With HSE06 hybrid DFT, we obtain for Sr2NiO3 (Cmcm) a calculated least direct gap of 1.16 eV.

With HSE06 hybrid DFT, we obtain for CrMoSb2O6 (R3) a calculated least direct gap of 2.30 eV.

Calculations on gold trichloride (P21/c) with HSE06 hybrid DFT yield a calculated least direct gap of 2.54 eV.

With HSE06 hybrid DFT, we obtain for NaAlF4 (Cmcm) a calculated least direct gap of 9.12 eV.

With HSE06 hybrid DFT, we obtain for NaLaHf2S6 (C2/m) a calculated least direct gap of 2.98 eV.

With r2SCAN meta-GGA, we obtain for RbLi2YF6 (Pmc21) a calculated least direct gap of 7.57 eV.

Calculations on antifluorite magnesium stannide with HSE06 hybrid DFT yield a calculated least direct gap of 2.10 eV. In the lab, it shows a smallest direct gap of 1.2 eV.

With HSE06 hybrid DFT, we obtain for Cr2SiO4 (Fddd) a calculated least direct gap of 3.98 eV, a density of 4.16 g/cm³ and an energy above competing phases of 49 meV/atom.

With r2SCAN meta-GGA, we obtain for bridgmanite (magnesium metasilicate) (Pnma) a calculated least direct gap of 6.98 eV. Measurements on MgSiO3 (enstatite, Pbca) find a band gap of 8.8 eV (300 K, normal-incidence specular reflectance).

With HSE06 hybrid DFT, we obtain for double half-Heusler Ti2FeNiSb2 (I-42d) a calculated least direct gap of 1.36 eV.

Calculations on CoMnS2 (R3m) with r2SCAN+rVV10 yield a calculated least direct gap of 0.71 eV.

With HSE06 hybrid DFT, we obtain for LaInBr4 (Pmc21) a calculated least direct gap of 3.24 eV.

Calculations on AuRhTeBr2 (P21/m) with HSE06 hybrid DFT yield a calculated least direct gap of 1.71 eV.

With DFT (PBE), we obtain for Rb2NiCl6 (Fm-3m) a calculated least direct gap of 0.68 eV.

With HSE06+D3, we obtain for BeGeF4 (R3) a calculated least direct gap of 6.70 eV and a density of 3.04 g/cm³.

Calculations on mercuric sulfate (C2/c) with r2SCANh yield a calculated least direct gap of 3.74 eV, a density of 6.09 g/cm³ and an energy above competing phases of 31 meV/atom. Measurements on HgSO4 (rhombic, Pmn21) find a density of 6.47 g/cm³ (293 K).

With r2SCANh, we obtain for Cs2ZnSiO4 (Fmm2) a calculated least direct gap of 4.40 eV, a density of 4.26 g/cm³ and an energy above competing phases of 32 meV/atom.

Calculations on BaThS6 (Pm-3) with HSE06 hybrid DFT yield a calculated least direct gap of 1.87 eV.

With r2SCAN meta-GGA, we obtain for Rb2Pb(SeO4)2 (R-3m) a calculated least direct gap of 4.73 eV.

With HSE06 hybrid DFT, we obtain for NaMnP (P4/nmm) a calculated least direct gap of 2.12 eV.

With HSE06+D3, we obtain for KCuSe (P63/mmc) a calculated least direct gap of 1.59 eV, a density of 4.44 g/cm³ and an energy above competing phases of -35 meV/atom.

Calculations on CsSb2O3Br (R3m) with HSE06 hybrid DFT yield a calculated least direct gap of 4.51 eV.

Calculations on cesium perchlorate (P-3m1) with HSE06 hybrid DFT yield a calculated least direct gap of 7.43 eV.

With r2SCAN meta-GGA, we obtain for Cs2HgSn (P3121) a calculated least direct gap of 0.56 eV.